DFT results

1. orthorhombic Nb3WO8 (Cmmm), -2% biaxial strain in the (010) plane: LDA density of states within about 0.4 eV of the Fermi energy 0.432 states/eV per atom
2. Na2Ga2Se3Te (P3m1), on the lattice of In2Ga2Se3Te: rev-vdW-DF2 density of states within about 0.4 eV of the Fermi energy 0.652 states/eV per atom
3. Pb2CGe (P3m1): LDA density of states within about 0.4 eV of the Fermi energy 0.382 states/eV per atom
4. skutterudite CoP3: r2SCAN (remark: doubtful) density of states within about 0.4 eV of the Fermi energy 0.038 states/eV per atom